Simulation summary

Crystal  Space group  System  Functional  Result
GaCu32Li16Ge3Si12  No. 229  wavelength: 633, thickness: 10  PBEsol  least plasma energy over polarisations 5.99 eV; ratio of the second-greatest to the greatest of the three principal plasma energies 1; width of the clear window above the lowest plasmon 0.00 eV; reflectance at 633 nm 43 %; plasmonic quality −ε1/ε2 at 633 nm 0.73; lightness L* 60
La2AlI3  P-3m1  wavelength: 555, thickness: 200  r2SCAN  least plasma energy over polarisations 0.04 eV; ratio of the second-greatest to the greatest of the three principal plasma energies 1; reflectance at 555 nm 17 %; plasmonic quality −ε1/ε2 at 555 nm 0.00; lightness L* 50; redness a* 13